DFT results

Li3SrNb4O12 (space group Im-3), neutral Sr(Li) defect, 40-atom host supercell by r2SCAN -> mean outward displacement of first-shell atoms from the defect site 0.220 Å, max. displacement of host atoms 0.222 Å
WRu3CoSi5 (space group P4mm), (110) surface, 4.1 Å film by PBEsol -> vacuum work function 4.91 eV
chalcopyrite CuAlS2 (space group I-42d), Cr substituting for Cu, 1 in 10 by r2SCAN -> energy of substitution 0.41 eV
LaCoSb2 (space group P4/nmm), (100) facet, 6.5 Å thick film by r2SCAN -> surface energy 0.87 J m⁻²
ZnFePO5 (space group P-1) by mTASK -> largest atomic spin magnetic moment 4.274 μ_B
BaTl2S2 (space group R-3m), Zn(Tl) defect, 1 in every 14 substituted by BEEF-vdW -> total magnetic moment per cell 0.999 μ_B, largest atomic spin magnetic moment 0.103 μ_B
CaPuO4 (space group R-3m), (11-20) facet, 5.8 Å thick film by PBEsol+U -> conduction band minimum below the vacuum level 4.76 eV
ZrNiCuZn (space group F-43m) by r2SCAN+rVV10 -> DOS within ~0.4 eV of EF 0.649 states/eV per atom
zinc-blende AlP, W(Al) defect, 1 in every 27 substituted by LDA (remark: doubtful: it includes the strain energy of another functional's geometry) -> energy of substitution 3.97 eV
TlIn3Sc4O8 (space group Pm) by HSE06 -> enthalpy of mixing ΔH_mix from the Ima2 end members TlScO2 and InScO2 -0.949 meV per atom
W2IrPt (space group P4/mmm) by PBEsol -> ΔHf -0.27 eV atom⁻¹
Ca2GeP2 (space group Cmc21), (100) facet, 3.8 Å thick film by WC (remark: doubtful: it includes the strain energy of another functional's geometry) -> surface energy 0.71 J m⁻²
CoPd2Ge5Sb3 (space group P1) by r2SCAN -> average Ge nearest-neighbor distance 2.469 Å
stannite Cu2CdGeS4, (100) facet, 5.5 Å thick film by SG4 (remark: doubtful: it includes the strain energy of another functional's geometry) -> surface energy 0.72 J m⁻²
Cd3SSe2 (space group P63mc) by HSE06 -> volume 27.8 Å3/atom
SrZn2Sn2 (space group P21/m), (100) surface, 14.0 Å film by rev-vdW-DF2 (remark: doubtful) -> DOS within ~0.2 eV of EF 0.295 states/eV per atom
MnNi4Ge (space group C2/m), (100) facet, 3.7 Å thick film by HSEsol (remark: doubtful) -> vacuum work function 3.87 eV
SnSe (space group I4/mmm), (110) facet, 9.1 Å thick film by HSE06 (remark: doubtful: it includes the strain energy of another functional's geometry) -> surface energy 0.17 J m⁻²
W3MoSe2Te6 (space group P-6m2), neutral Se(Te) defect (site 1 of 3), 36-atom host supercell, chemical potentials taken from the elemental phases by r2SCAN+rVV10 -> defect formation energy -0.78 eV
CoNi2Al4 (space group R-3m) by PBEsol -> bulk modulus B0 153 GPa
BaMg2FeH8 (space group P-3m1), (10-10) facet, 7.8 Å thick film by rMGGAC -> valence band maximum below the vacuum level 4.19 eV
HfTaC2 (space group P4/nmm), (110) facet, 6.8 Å thick film by HSE06 -> theoretical band gap 0.00 eV
Sc5Sn2Sb (space group I4/mcm), neutral Sb(Sc) defect (14-fold site), 32-atom host supercell, chemical potentials taken from the elemental phases by HSE06 (remark: doubtful: it includes the strain energy of another functional's geometry) -> defect formation energy 1.79 eV
In3Ga3N4As2 (space group P3m1), Sn(Ga) defect (site 2 of 3), 1 in every 9 substituted by r2SCAN -> energy of substitution 0.83 eV
Sr2TiAlO6 (space group Fm-3m), neutral V(Ti) defect, 40-atom host supercell, chemical potentials taken from the elemental phases by MACE-MPA-0 (machine-learned potential) -> defect formation energy 13.83 eV
GaAlPAs (space group P3m1), neutral Al(P) defect, 36-atom host supercell, chemical potentials taken from the elemental phases by PBEsol (remark: doubtful) -> defect formation energy 3.76 eV
Cu2InAlTe4 (space group I-4), (100) facet, 15.2 Å thick film by r2SCAN -> conduction band minimum below the vacuum level 3.71 eV
Hf2MoSi2 (space group P4/mbm) by PBEsol -> ΔHf -0.83 eV atom⁻¹
InGa2AlP4 (space group P-42m) by TPSS (remark: doubtful: it includes the strain energy of another functional's geometry) -> ΔHf -0.40 eV atom⁻¹
LaPdAl11 (space group P-1), neutral Al vacancy (next to 9 Al, 2 La and 1 Pd), 26-atom cell, from the pure elements by r2SCAN -> defect formation energy 0.58 eV
TaW4S8Se2 (space group P1), P(Se) defect (site 2 of 2), 1 in every 4 substituted by GFN1-xTB (tight binding) (remark: doubtful: the average over energy may be far from the value at the Fermi level itself, and can even change the other way) -> DOS within ~0.4 eV of EF 0.364 states/eV per atom
Ta2C (space group P-31m), (10-11) surface, 10.1 Å film by HSE06 -> theoretical band gap 0.00 eV [expt.: bulk Ta2C (hexagonal): band gap = 0 eV (metallic, no gap)]